Calculations on Co2LiSi in Fm-3m (on the lattice of Co2FeSi) with DFT (r2SCAN) yield a magnetization M of 0.00 μB per atom.
Calculations on NbV2Pb6 in C222 with DFT (PBEsol) yield a magnetization M of 0.34 μB per atom.
Calculations on Cu2Cr3TaS8 in R-3m (spins up-up-down) with DFT (r2SCAN) yield a magnetization M of 0.21 μB per atom.
Calculations on TiFePtNi in P4mm (on the lattice of MnFePtNi) with DFT (PBEsol) yield a magnetization M of 0.63 μB per atom.
Calculations on MnRuPt2Ni2 in P2/m with DFT (PBEsol) yield a magnetization M of 0.00 μB per atom.
With DFT (LDA), we obtain for MgMn3Te4 in P-43m (remark: not the ground state) a magnetization M of 1.87 μB per atom.
Calculations on Co2PtPd8 in C2/m with optPBE-vdW yield a magnetization M of 0.62 μB per atom.
With r²SCAN+SOC, we obtain for Hf2CoIr2NiAl2 in P-4m2 a magnetization M of 0.15 μB per atom.
Calculations on Ni2V2O7 in C2/c with hybrid DFT (HSE06) (remark: not the ground state) yield a magnetization M of 0.36 μB per atom.
With rVV10, we obtain for Pt3Ni4Cu in I4/mmm (at 15 GPa) (remark: doubtful) a magnetization M of 0.37 μB per atom.
With r²SCAN+rVV10, we obtain for RuF2I2 in Cmmm a magnetization M of 0.00 μB per atom.
With MS-B86bl, we obtain for PuSe2 in P4/nmm a magnetization M of 1.65 μB per atom.
With OFR2, we obtain for CrAu4 in I4/m (spins up-up-down) a magnetization M of 0.26 μB per atom.
Calculations on CsKUBr6 in F-43m with LDA+U yield a magnetization M of 0.22 μB per atom.
With DFT (PBEsol), we obtain for Co4AgRu5 in P4/mmm (on the lattice of Co4AgAl5) a magnetization M of 0.55 μB per atom.
With PBEsol+SOC, we obtain for TaRuCoAl in Pmmm a magnetization M of 0.16 μB per atom.
With OFR2, we obtain for CoPt2Ni5 in I4/mmm (+0.75% uniaxial strain along [001]) a magnetization M of 0.71 μB per atom.
Calculations on C6H6Cl6FeO9Ru2 in P-1 (at 0.5 GPa) with rVV10 yield a magnetization M of 0.13 μB per atom.
With DFT (r2SCAN), we obtain for Ag3RhCo6 in P3m1 a magnetization M of 1.18 μB per atom.
With PBEsol+SOC, we obtain for CdMnSSe in Pmm2 a magnetization M of 1.25 μB per atom.
Calculations on Rb2MnFeC6N6 in Fm-3m (on the lattice of Cs2MnFeC6N6) with vdW-DF-cx (remark: doubtful: a control may not isolate what it is meant to, or may not be quite as described) yield a magnetization M of 0.06 μB per atom.
Calculations on ZrPt5Co2 in I4/mmm (spins alternating (100) planes) with DFT (r2SCAN) yield a magnetization M of 0.00 μB per atom.
With revTPSS, we obtain for Fe3Co2Pt in P-3m1 (on the lattice of Fe3Co2Ni) a magnetization M of 2.08 μB per atom.
Calculations on Gd2CuO4 in I4/mmm with hybrid DFT (HSE06) yield a magnetization M of 1.99 μB per atom.
Calculations on BaSrRu2O6 in Imm2 with DFT (r2SCAN) yield a magnetization M of 0.40 μB per atom.
With DFT (PBEsol), we obtain for SmYCo in Immm (-0.5% biaxial strain in the (100) plane) (remark: doubtful) a magnetization M of 2.00 μB per atom.
Calculations on VSe in Cmcm with DFT (PBEsol) yield a magnetization M of 0.00 μB per atom.
With TM, we obtain for FeMnNi3 in Cmcm a magnetization M of 1.71 μB per atom.
With revTPSS, we obtain for BaIrSnO6 in P312 (remark: doubtful: the run may have ended in a false, metastable or unconverged electronic or spin state) a magnetization M of 0.00 μB per atom.
With mBEEF, we obtain for Y2MnNi4As3 in P-4m2 a magnetization M of 0.42 μB per atom.
Calculations on Pr2GeBr2 in P-3m1 with r²SCAN+D3(BJ) yield a magnetization M of 0.89 μB per atom.
Calculations on Co5AlCu in I4mm (+1.6% biaxial strain in the (001) plane, other dimensions held) with hybrid DFT (HSE06) (remark: doubtful: the cells may be in different spin or electronic states, so their differences needn't come from the stated change) yield a magnetization M of 1.29 μB per atom.